| Crystal | Symmetry | Case | Method | Remark | Result |
|---|---|---|---|---|---|
| rhombohedral Hg₄Se₂SnTe₃ | No. 160 | - | PET-OMAD-S (machine-learned potential) | - | lowest ω_opt(Γ) (< 0 if imaginary) -42.50 1/cm |
| monoclinic AsAuCsK | No. 11 | under 2 GPa | RS-DDH | - | theoretical bandgap energy 1.61 eV |
| orthorhombic InMg₃Ni₂Rh₂ | No. 69 | biaxial ε∥ = -1.5%, (100) plane | r2SCAN | - | first-shell Rh bond distance (max.) 2.669 angstrom; εzz (z normal to the (100) plane) 1.612 % |
| tetragonal OSb₂Sr₄ | No. 107 | - | HSE06 | - | theoretical bandgap energy 1.58 eV |
| tetragonal W₂Zr₃ | No. 139 | in the Ta₃W₂ lattice | HSE06 | without LO-TO splitting | highest Γ-point phonon frequency 248 1/cm |
| monoclinic CaI₆K₂Mg | No. 6 | - | r2SCAN+rVV10 | - | harmonic average of the effective mass of holes over crystal directions 1.213 m_0 |
| monoclinic HgPb₂Se₆Sn₃ | No. 12 | -1% uniaxial deformation along [010] | r2SCAN-L | - | theoretical bandgap energy 0.22 eV |
| ZrTiHf2O8 | C222 | - | GAM | - | ΔHf -2.94 eV per atom |
| chalcopyrite magnesium germanium phosphide | - | - | PBEsol | - | elastic tensor component C33 78.62 GPa; elastic tensor component C44 44.56 GPa; Poisson's ratio νH in the Hill approximation 0.308; longitudinal wave velocity of the polycrystalline aggregate 6.021 km/s; vt (polycrystal) 3.172 km/s; Debye temperature ΘD from the average sound velocity 377.4 K |
| tetragonal ordered Sc₀.₈Al₀.₂N | No. 87 | - | PET-OMat-S (machine-learned potential) | - | bulk modulus B0 201 GPa |
| Sc3Al3P2O6 | C2/m | - | MACE-MPA-0 (machine-learned potential) | - | bulk modulus B0 106 GPa |
| tetragonal NiPd₅ | No. 123 | - | vdW-DF-cx | - | magnetic moment per atom 0.38 μ_B/atom |
| tetragonal C₄NbTa₂V | No. 123 | - | r2SCAN | - | atomic volume 10.7 Å³/atom |
| cubic F₆Rb₂Se | No. 225 | - | HSE06 | - | mass density 3.553 g/cm3; average distance from each atom to its closest neighbor 2.197 angstrom; a-axis lattice constant 8.795 angstrom; average distance from the F site to its first coordination shell 1.933 angstrom |
| tetragonal GeMo₂Si₇W₂ | No. 107 | under 1.5 GPa | PBEsol | - | atomic volume 13.4 Å³/atom |
| rhombohedral Al₂Ga₂InN₅ | No. 160 | - | PBEsol | - | atomic volume 11.8 Å³/atom |
| monoclinic BiO₈Sb₃ | No. 5 | biaxial ε∥ = +2%, (001) plane | r2SCAN | without LO-TO splitting | highest Γ-point phonon frequency 771 1/cm |
| VTa4HfC6 | P-3m1 | - | PBEsol | - | lowest ω_opt(Γ) (< 0 if imaginary) 78.31 1/cm |
| CsRbLi2Br4 | Amm2 | - | rSCAN | - | me* 0.39 m_0 |
| cubic AgAlCl₆Rb₂ | No. 225 | - | LDA | - | average high-frequency dielectric constant 3.371; directionally averaged long-wavelength refractive index 1.836; birefringence Δn (ne − no) 0.000 |
| cubic As₄Pb₃ | No. 215 | - | PET-OMAD-S (machine-learned potential) | - | atomic volume 27.7 Å³/atom |
| orthorhombic Mg₂RaS₂Te | No. 71 | - | LDA | - | me* 0.34 m_0 |
| hexagonal FeNi₅ | No. 189 | - | MACE-MPA-0 (machine-learned potential) | - | bulk modulus B0 199 GPa |
| W2IrCo | I4/mmm | - | SCAN | - | DOS within ~0.2 eV of EF 0.428 states/eV per atom; mean Fermi velocity ⟨vF⟩ 7.016 10⁵ m/s |